Within OFR2, monoclinic FrAsH (space group C2/m) is found to have a hole mass (harmonic mean over directions) of 0.642 m_e.

Within HSE, a neutral V_In center (site 1 of 3) in monoclinic In₆P₅As (space group C2) (36-atom supercell) is found to have a calculated widest gap near the Fermi level of 1.054 eV and a calculated gap between filled and empty levels of 0.000 eV.

A Nb_Si center in sinoite (Si₂N₂O) (substituted fraction x = 1/16) was studied in PBEsol+SOC, where its net spin moment of the cell equals 0.999 μB and its largest orbital moment on one atom, in size equals 0.027 μB.

Within optB88-vdW, the monoclinic Au₄HfSc(010) surface (space group C2/m) (slab thickness = 7.0 Å) is found to have a density of states within about 0.2 eV of the Fermi level of 0.668 states/eV per atom.

A neutral V_Zn center in CsCl-type ZnTi (supercell size: 32 atoms, chemical potential limit: Zn-rich) was studied in DFT-LDA (remark: doubtful: it includes the strain energy of another functional's geometry), where its formation energy equals 2.20 eV.

A (11-20) film of Y3C (about 7 Å thick, with Lu for the outermost Y) was studied in SG4, where its work function equals 2.87 eV.

W substituting for Ba in cubic BaSnO3 (space group Pm-3m) (1 in 7) was studied in GGA-PBEsol (remark: doubtful: the cell isn't fully relaxed), where its net spin moment of the cell equals 2.963 μB and its largest spin moment on one atom equals 1.408 μB.

A neutral V_As center in triclinic Pd₈As₂P (space group P1̄) (33-atom supercell, referenced to the pure elements) was studied in GGA-PBEsol, where its formation energy equals 1.93 eV.